First-principles data

Cl on C's site next to Ga on Si's site in 4H-SiC [P63mc] (4H polytype, charge +1, spin 1/2, on the hexagonal site of C and the hexagonal site of Si, about Cs symmetry, nucleus: C with 4 Si at 1.83 to 1.91 Å, 1.83 Å from the atom with the most spin) was studied in r2SCAN on HSE06 geometries (remark: in a test radical the isotropic part was over 25% off the all-electron value), where its isotropic HFCC for ¹³C equals 30.6 MHz and its axial component b of the carbon-13 hyperfine tensor (A∥ = a + 2b) equals 1.66 MHz.